{"formula": "an O vacancy near the interface of SiO2 on relaxed Si0.25Ge0.75(001)", "case": "1.5 Å into the amorphous SiO2 from interface 1, at a site bonded to 2 Si", "xc": "HSE06", "remark": "one site in one model; one charge is only metastable; not converged with the cell's size; this method missed its lab check", "trap energy E_T − E_v in Si0.25Ge0.75 band-edge reference, vertical transition +2 → +1 [eV]": -0.01, "relaxation energy after the vertical transition from charge +2 to +1 [eV]": 0.44, "offset ΔQ of the potential energy minima in the configuration coordinate diagram, +2/+1 [amu^½ Å]": 3.5}